First-principles data

At the r2SCAN molecular dynamics level, the recoil ejection of Hf from the surface of chlorine-modified monoclinic HfO2(-111) (formerly bare, O substituted by 2 Cl, 3.1 per nm²) (kick along the outward normal to the Hf atom, which has 4 Hf-O and 2 Hf-Cl bonds to the surface and lies 2.33 Å below the highest atom, 1.31 nm² cell at 0 K) (remark: not checked against measurements; may be off, as the trajectory didn't conserve energy well) shows an outward kinetic energy left to the HfCl2O once it has escaped (estimated after a recoil of 21.91 eV) of 0.09 eV.